Calculated properties

formula; symmetry; method; result
Y₂RuIrIn; Imm2; r2SCAN; "abs. cross section per particle volume (small sphere in water, 400–700 nm) 14 μm²/μm³; abs. cross section per particle volume (small sphere in water, 700–1350 nm) 5.4 μm²/μm³"
HgRhTeO₆; C2/c; HSE06; calculated smallest direct gap 1.46 eV
SrIr₃Ge₂; P6/mmm; r2SCAN; "unscreened Drude plasma energy 5.71 eV; lowest unscreened intraband plasma energy over electric-field directions 3.16 eV; lowest plasmon energy ħω_pl 17.33 eV; plasmonic quality factor −ε_1/ε_2 at 633 nm 0.32; fraction of incident sunlight absorbed by an opaque specimen 37 %; T_lum (film thickness 10 nm) 30 %"
Ca₂IrGa₂; C2/m; r2SCAN; "ε″ (interband, 0.5 eV) 67; ε″ (interband, 0.75 eV) 36; ε″ (interband, 1 eV) 27; ε″ (interband, 1.25 eV) 19; ε″ (interband, 1.5 eV) 18; ε″ (interband, 2 eV) 15"
Li4Co3MnO8; P-1; r2SCAN+U; "electron DOS effective mass 3.1 m₀; effective density of states in the conduction band at 300 K 1.3e+20 per cm³; spacing of the two lowest conduction bands in the spin channel of the CBM 0.15 eV; effective hole mass 2.9 m₀; density-of-states mass m_d* for holes 5.3 m₀; effective density of states in the valence band at 300 K 3.1e+20 per cm³"
Y₃Mg₃Cu₂Au; P6̄2m; r2SCAN; incompressibility 67 GPa
Y₆RhCu₅; Cmmm; r2SCAN; "ε″ (interband, 3 eV) 7.7; ε″ (interband, 5 eV) 10"
CsAgSiF₆; P312; HSE06; calculated band gap 5.45 eV
K2LiAsO4; C2/m; r2SCAN; splitting of the top two valence bands 0.02 eV
TaZnGa2; I-4m2; r2SCAN; "abs. cross section per particle volume (small sphere in water, 400–700 nm) 8.2 μm²/μm³; abs. cross section per particle volume (small sphere in water, 700–1350 nm) 5.8 μm²/μm³"
Ba3Pd2; R-3c; r2SCAN; "magnetization 0.011 T; spin polarization ratio at the Fermi level -37 %"
SrMg₄Ge₂; P4₂/mnm; r2SCAN; average interband dielectric loss factor ε″ over the 800–2500 nm band 23